Computed values

According to PBEsol ΔSCF on r2SCAN+rVV10 geometries, a surface Pt atom (bonded to 9 Pt, and to C of the adsorbate; 0.1 Å above the adsorbate-free surface's top heavy atom; one of 2 alike) beside the adsorbed product of the step Ni(CO)4 → Ni(CO)3* + CO* on clean (111) surface of platinum (coverage 0.94 × 10¹⁴ cm⁻²) (remark: its lab check passed, but had no case like this; the program warned about the relaxation's electronic state; the product may have lower forms) has an EB(Pt 4f7/2) (EF = 0, calibrated to one experimental line) of 71.17 eV and a Pt 4f7/2 BE shift from the substrate signal of 0.10 eV.